r2SCAN+rVV10 gives an uncharged 180° domain wall in an SnS-type monolayer of SnS (at +2% strain along the armchair axis with the other axis held, started between two rows, two walls per 6 cells) (remark: not checked against measurements; the wall may be at a saddle, and functionals differ widely) a wall energy (negative if stripes are preferred) of 68.99 meV/Å and a peak polar displacement between the walls as a share of the uniform layer's of 1.01.
r2SCAN + T-matrix and Boltzmann transport predicts that interstitial N in MgO in Fm-3m (charge -1, no free-carrier scattering, 1e20 defects/cm³) (remark: this method missed its lab check on dopants that give free carriers; the defect's scattering is probably a little low; rough, as an atom is too loosely held to be harmonic) has a lattice thermal conductivity at 200 K of 46.5 W/(m K), a lattice thermal conductivity at 400 K of 27.9 W/(m K) and a lattice thermal conductivity at 600 K of 19.2 W/(m K).
RPBE//rev-vdW-DF2 gives the reaction CCHCHCHCC* + O* → CCHCCHCC* + OH* on Ru(10-15) (remark: not checked against measurements) a reaction energy (each species adsorbed separately) of 1.01 eV.
transition-state theory on HSE06-D3(BJ)//r2SCAN+rVV10 predicts that tricarbonyl(2,3-dimethylbutadiene)ruthenium adsorbed on a-Si₃N₄ with 4.3 NH₂/nm² and 4.3 NH/nm² (supercell area 1.16 nm², p_gas = 10 Pa) (remark: not checked against measurements; one patch of a glass that a learned potential made; the slab has a lower form) has a log10 of the equilibrium fractional coverage by the intact molecule, ignoring reactions (250 °C) of -6.3.
PBEsol ΔSCF on r2SCAN geometries predicts that S on Si's site in 4H-SiC in P63mc (4H polytype, charge +2, on the Si site with 4 C at 1.88 to 1.89 Å, atom: Si with 4 C at 1.86 to 1.95 Å, 3.1 Å from the defect) (remark: such values missed their lab check; the frozen core may make Si's shifts 10 to 20% too large) has a core-level Si 2p binding-energy shift (relative to the same site in the perfect crystal) of 0.93 eV and a core-level Si 2p binding-energy shift (relative to the mean over Si's sites in the perfect crystal) of 0.91 eV.
r2SCAN+rVV10 gives one Y atom on free-standing monolayer h-BN with a single B vacancy whose 3 rim atoms are replaced by O (remark: not checked against measurements) a barrier to pass through the sheet from where it lands of 2.33 eV.
optB88-vdW//r2SCAN+rVV10 predicts that butylphosphonic acid adsorbed on hydroxylated monoclinic ZrO₂ (-111) surface with a bridging OH density of 4.5 nm⁻² (surface cell area 1.33 nm²) (remark: not checked against measurements; includes a rearrangement of the surface) has a molecular adsorption energy (negative if bound) of -2.44 eV.
r2SCAN with HSE06 band edges gives Ru on Y's site in cubic Y2O3 in Ia-3 (on the 8a site with 6 O neighbours at a mean 2.28 Å) (remark: less sure for a partly filled d or f shell; the carriers may be the host's own; a charge may not be stable; the host's gap may be too narrow) a transition level above valence band (-1/-3) of 5.15 eV and a transition level below conduction band (-1/-3) of 0.50 eV.